Computed values

Crystal, Symmetry, Case, Theory, Result
Na2ReMoO6 (sodium rhenium molybdenum oxide), R-3, -, PBEsol+U, average DOS within approximately ±0.2 eV of the Fermi level 0.277 states/eV per atom
Co2HfSi2 (cobalt hafnium silicide), I4/mmm, -0.8% isotropic strain within the (001) plane, DFT (r2SCAN), average DOS within approximately ±0.2 eV of the Fermi level 0.399 states/eV per atom
Pt7 Sb1, Fm-3m, -, DFT-PBE, average DOS within approximately ±0.2 eV of the Fermi level 1.074 states/eV per atom
TiNbN2, C2/m, +1.5% uniaxial strain along [010], DFT-PBEsol, "average DOS within approximately ±0.2 eV of the Fermi level 0.403 states/eV per atom; E_strained − E_unstrained 2.652 meV atom⁻¹; σ (uniaxial, tension positive) 5.858 GPa"
O1 S1 Sn1, P4/nmm, -, r2SCAN+rVV10, average DOS within approximately ±0.2 eV of the Fermi level 0.398 states/eV per atom
CoNiCu intermetallic, C2, -, DFT-PBE, average DOS within approximately ±0.2 eV of the Fermi level 1.142 states/eV per atom; spin polarization near the Fermi level -72.33 %; maximum local spin moment 1.727 Bohr magnetons
Ba1 Nb1 O6 Pb1 Sr1, Pmmm, -, optB88-vdW, average DOS within approximately ±0.2 eV of the Fermi level 0.061 states/eV per atom
ordered VSSe0.5Te0.5, P3m1, in the Sn2S2SeTe lattice, DFT (LDA), average DOS within approximately ±0.2 eV of the Fermi level 1.188 states/eV per atom; spin polarization near the Fermi level 82.05 %; maximum local spin moment 1.407 Bohr magnetons
C3 Hf2 N1 Zr2, R-3m, -, DFT (r2SCAN), average DOS within approximately ±0.2 eV of the Fermi level 0.138 states/eV per atom
Hf2WNb2N5 (hafnium tungsten niobium nitride), Immm, -, WC, average DOS within approximately ±0.2 eV of the Fermi level 0.405 states/eV per atom
C15 LaIr2, -, -1.2% [110] uniaxial strain, DFT-PBEsol, "average DOS within approximately ±0.2 eV of the Fermi level 0.539 states/eV per atom; E_strained − E_unstrained 1.844 meV atom⁻¹; σ (uniaxial, tension positive) -2.507 GPa"
VMoTe4 (vanadium molybdenum telluride), P-6m2, -, DFT-PBE, average DOS within approximately ±0.2 eV of the Fermi level 0.203 states/eV per atom; spin polarization near the Fermi level -32.95 %; maximum local spin moment 1.319 Bohr magnetons